Formula & Symmetry & System & Method & Energy relative to the unstrained cell [meV/atom] & Shear stress [GPa] \\
\hline
Ge1 Hf3 O8 & C2, No. 5 & applied [001]–[010] shear of +2.25% & PBEsol & 0.812 & 0.445 \\